Crystal  System  Functional  Remark  Result
reaction Ru(EtCp)(dmpd)(g) + 22/3 H2(g) → Ru(s) + 16/3 C2H4(g) + 10/3 CH4(g)  dmpd: 2,4-dimethylpentadienyl  optB88-vdW//rev-vdW-DF2  this method missed its lab check, putting depositions too far uphill  ΔEel for the reaction -1.74 eV; Gibbs reaction energy at 200 °C, all gases at 1 bar each -2.24 eV; Gibbs reaction energy at 300 °C, all gases at 1 bar each -2.52 eV; Gibbs reaction energy at 400 °C, all gases at 1 bar each -2.77 eV
surface reaction CH3CH2CH2CH2_ads → CH3CH2CH2CH_ads + H_ads on single-crystal Ir(111)  -  harmonic transition-state theory on rev-vdW-DF2  this method missed its lab check on barriers  log10(kf/s⁻¹) at 200 °C 10.3; log10(kf/s⁻¹) at 300 °C 10.8; log10(kf/s⁻¹) at 400 °C 11.2; base-10 logarithm of the per-site reverse rate constant in s⁻¹ at 300 °C and unit coverages 8.4
clean TiN(100) surface  surface N atom (bonded to 5 Ti, and to Mo of the adsorbate; level with the adsorbate-free surface's top heavy atom) beside intact adsorbed MoF6, areal coverage of 0.86 per square nanometer  r2SCAN+rVV10  -  shortest N–Ti bond length 2.03 Å; longest N–Ti bond length 2.22 Å; surface–adsorbate N–Mo bond length 2.11 Å
F-terminated α-Al2O3(0001) (15.3 F/nm²)  ligand transfer F* + HI → I* + HF, which hands I to a top Al atom (originally bonded to 3 O and 3 F), surface area of 1.37 nm² per cell  r2SCAN+rVV10  -  length of the I–Al bond formed in the reaction, in the product geometry 2.59 Å